{"compound": "Ge2SiAs4", "space_group": "I-4, no. 82", "method": "G₀W₀@r2SCAN (with r2SCAN's spin-orbit coupling added)", "computed G0W0+SOC direct band gap [eV]": 0.79, "computed G₀W₀+SOC gap difference E_g(direct) − E_g(fundamental) [eV]": 0.32}
{"compound": "alpha-silicon nitride", "method": "G₀W₀@r2SCAN", "computed G0W0+SOC direct band gap [eV]": 7.08, "computed G₀W₀+SOC gap difference E_g(direct) − E_g(fundamental) [eV]": 0.07}